Simulation summary

[LDA] AlN (wurtzite), Dy content 16.7% of cation sites, cell and ions relaxed to zero stress, single Al40Dy8N48 SQS cell (remark: the same calculation in r2SCAN+rVV10 missed its lab check): electromechanical coupling kt² = 10.8 %
[r2SCAN + Kubo-Greenwood on PBEsol geometries] Al3V (vanadium trialuminide) [I4/mmm], chemical (antisite) disorder, Strukturbericht D022, LRO S = 0.75 vs. 1 for complete order and 0 for random site occupancy, directional average without thermal displacements (remark: not checked against measurements; unreliable and perhaps mostly an artifact, as the method gives even the perfect crystal a sizable resistivity; the host has few or slow carriers, so it may be off severalfold; run without spin, though such a defect may be magnetic): residual resistivity = 263 μΩ cm
[r2SCAN] TiSi2 [Fddd], Cl trapped at a vacancy of Ti, Cl next to 4 Ti and 6 Si, one Si atom moved from its own site to a site of Ti (remark: not checked against measurements): binding energy of interstitial Cl to the vacancy (positive if they attract, without zero-point energy) = 2.62 eV, binding energy of interstitial Cl to the vacancy (positive if they attract, with zero-point energy) = 2.62 eV
[r2SCAN+rVV10] (Y, Sb) co-doped anatase TiO2 (1 Y_Ti + 1 Sb_Ti in 8 f.u.), lowest-energy config. found, stress σ = 0, s.g. P1, ideal anatase axes a ≤ b (remark: not checked against measurements; functionals disagree on whether it's polar; includes local shifts around the defects): mean polar displacement of Ti along a = 0.006 Å, mean polar displacement of Ti along b = 0.013 Å, mean polar displacement of Ti along c = 0.068 Å
[r2SCAN+rVV10] am-HfO2 with 6.7 F per nm² of surface, reaction Hf* + 4 F* + SiH4(g) → Hf vacancy + HfHF3(g) + SiH3F(g) at a top Hf atom (originally bonded to 5 F and 1 O), in-plane supercell area: 1.19 nm2 (remark: this method missed its lab check on which materials etch; one patch of a glass that a learned potential made; the surface is metastable, as it has a lower form): overall reaction energy per atom removed = 5.32 eV
[r2SCAN] amorphous InGaZnO4 (a-InGaZnO4), O atom (neighbours Ga at 1.84 Å (which has 4 O), Zn at 2.03 Å (4 O), Ga at 2.11 Å (6 O), Zn at 2.26 Å (5 O); 2.31 Å from the defect) at interstitial H (charge 0; as H on metal; nearest metals Zn at 1.8 Å, Ga at 2.5 Å, Ga at 2.6 Å, Ga at 2.8 Å and Zn at 2.9 Å) (remark: a learned potential made the glass; the structure isn't a minimum in HSE06; this form is never the stable one in HSE06): net s spin on the atom (in its PAW sphere) = 0.004 electrons, net p spin on the atom (in its PAW sphere) = 0.115 electrons
[HSE06 + transition-state theory with a kT/h prefactor] oxygen atom at a regular site near the amorphous HfO2/amorphous InGaZnO4 interface, 0.0 Å into the amorphous HfO2 from interface 1, total charge +1, reaction: O-H → H on another O, sought towards the channel's middle (remark: one path at one site in one model; may include a change elsewhere in the stack; not checked against measurements): log10 of the zero-point-corrected forward rate per second (at 125 °C) = 10.1, log10 of the zero-point-corrected forward rate per second (at 400 °C) = 11.5, log10 of the zero-point-corrected reverse rate per second (at 125 °C) = 10.8, log10 of the zero-point-corrected reverse rate per second (at 400 °C) = 11.9
[ωB97M-V//ωB97X-D3(BJ)] gas-phase dissociation Ru(cod)(CO)2⁻ → Ru(CO)2⁻ + cod, cod: 1,5-cyclooctadiene (remark: not checked against measurements): dissociation energy at 0 K = 2.53 eV
[PBEsol ΔSCF on r2SCAN+rVV10 geometries] (100)-oriented Si0.5Ge0.5 in the 2×1 dimer reconstruction with one chemisorbed H at every dimer atom, C atom (in C2H5O; bonded to 3 H and C) of reacted MeCHO (turned into C2H5O (with H from the slab, on Si)), coverage = 0.82/nm2 (remark: not checked against measurements; one random arrangement of the alloy; other products may be lower): core-level C 1s binding-energy shift (relative to C bonded to 3 H and C in gaseous MeCHO) = -1.86 eV
[PBEsol] 6.9 Si atoms/nm² at the interface between CsCl-type NiAl(110) and CsCl-type NiAl(110), bottom-to-top order, close-packed directions parallel (remark: the same calculation in r2SCAN missed its lab check; an idealized interface; the parted faces rebuild; a lower structure may exist): work of separation (at the weakest cut) = 3.41 J/m²
[scalar-relativistic Hartree-Fock] an isolated pair of neutral Fe and Cs atoms, lowest electronic state found, relative to the separate atoms (remark: not checked against measurements): interaction energy (0.3 Å apart) = 8791.2 eV, interaction energy (0.35 Å apart) = 5937.7 eV, interaction energy (0.4 Å apart) = 4168.2 eV, interaction energy (0.45 Å apart) = 2980.6 eV, interaction energy (0.5 Å apart) = 2129.3 eV, interaction energy (0.6 Å apart) = 1152.6 eV
[transition-state theory on RPBE with PBEsol's prefactor] Ru adatom (single) on Ru(0001), top layer Ru_3Ga in composition (remark: not checked against measurements; functionals disagree on its spin; the added element's arrangement is assumed): rate per path of hopping in the easiest direction (25 °C) = 1.5 s⁻¹, rate per path of hopping in the easiest direction (100 °C) = 450 s⁻¹, rate per path of hopping in the easiest direction (250 °C) = 300000 s⁻¹, rate per path of hopping in the easiest direction (400 °C) = 1.1e+07 s⁻¹
[DLPNO-CCSD(T)/CBS//B3LYP-D4 plus ωB97M-V/SMD solvation] the aqueous cleavage of the Si-Si bond of Si(SiH3)(OH)2-SiH3 (a cluster model of silicon) by HO2⁻ (keeping its O-O bond), 3 further explicit waters, etchant at 1 mol/L, associative path (remark: this method missed its lab check): Gibbs energy barrier at 25 °C (largest rise from the reactants or any minimum reached first) = 32.9 kJ/mol, log10 of the Eyring rate per bond in s⁻¹ (25 °C, 1 mol/L of etchant) = 7.0
[LC-ωPBE-D3(BJ)/SMD//B3LYP-D4] the aqueous cleavage of the Si-Ge bond of Si(GeH3)F2-GeH3 (a cluster model of SiGe) by HF2⁻, 3 further explicit waters, etchant at 1 mol/L, associative path (remark: this method missed its lab check): Gibbs energy of the fourth transition state relative to the separated reactants (H transfer, 25 °C) = 26.9 kJ/mol, Gibbs energy of the product complex relative to the separated reactants (25 °C) = -109.2 kJ/mol
[r2SCAN+rVV10] La:Hf0.5Zr0.5O2 in the antipolar Pbca phase, 6.25 cation% La, with compensating V_O on 1.56% of O sites, in-plane cell vectors of the polar phase's (001) plane scaled by -2% biaxial strain, own orientation of lowest energy, one special quasi-random Hf15Zr15La2O63 cell: mean Bader charge of La = 2.14 e, mean Bader charge of Hf = 2.72 e, mean Bader charge of Zr = 2.68 e, mean Bader charge of O = -1.35 e
[ωB97M-V//PBE0-D3(BJ)] gas-phase reaction Ge(OiPr)4 + NH3 → Ge(NH2)(OiPr)3 + iPrOH (remark: not checked against measurements; the barrier from the reactants' complex may be much higher): activation enthalpy at 298 K (one step, from separated reactants) = 73.3 kJ/mol, Gibbs energy of activation at 298 K and 1 bar (one step, from separated reactants) = 123 kJ/mol, Gibbs energy of activation at 500 K and 1 bar (one step, from separated reactants) = 156 kJ/mol, Gibbs energy of activation at 700 K and 1 bar (one step, from separated reactants) = 189 kJ/mol